Simulation summary

Calculations on In4AlGaSe3S3 (Cm) with PBE+D3(BJ) yield a conduction-band effective mass of 0.30 m_e. With GGA-PBE, we obtain for ordered YSc0.5Al0.25In0.25N2 (P1) a conduction-band effective mass of 0.42 m_e. Calculations on an isolated sheet of Janus SnSSe (N = 5 layers) with rev-vdW-DF2 (remark: doubtful: the gap is so narrow that the bands may be inverted) yield a conduction-band effective mass of 0.37 m_e. With GGA-PBEsol, we obtain for ordered AlAs0.25P0.5Sb0.25 (Amm2) a conduction-band effective mass of 0.28 m_e. Calculations on Zn2GeSiN4 (Pc) with GGA-PBE yield a conduction-band effective mass of 0.24 m_e. With GFN1-xTB (tight binding), we obtain for B6PN5 (P31m) a conduction-band effective mass of 1.63 m_e. Calculations on Sn3Si3N8 (Pm) with r²SCAN yield a conduction-band effective mass of 0.31 m_e. With GGA-PBEsol, we obtain for a sheet of 1T-HfS2 (P-3m1) (3 layers) a conduction-band effective mass of 0.43 m_e. With mBJ, we obtain for Cd2Mg3ZnO6 (P1) a conduction-band effective mass of 0.40 m_e. With GGA-PBE, we obtain for a sheet of 2H-WTe2 (P63/mmc) (1 layer) a conduction-band effective mass of 0.32 m_e. With r2SCAN+D3(BJ), we obtain for an isolated sheet of GaTe (R3m) (N = 2 layers) a conduction-band effective mass of 0.27 m_e. With r²SCAN, we obtain for Ga2AlAs3 (Pm) a conduction-band effective mass of 0.08 m_e. Calculations on CdHgZn2Se2S2 (Pm) with PBEsol+D3 yield a conduction-band effective mass of 0.06 m_e. With r²SCAN, we obtain for an isolated sheet of ordered SnTe0.25S0.75Se (P3m1) (N = 2 layers) a conduction-band effective mass of 0.32 m_e. Calculations on ScSbSe2Te (R3m) with r²SCAN (remark: doubtful) yield a conduction-band effective mass of 0.54 m_e. Calculations on MoSeTe (R3m) with DFT-LDA yield a conduction-band effective mass of 0.49 m_e.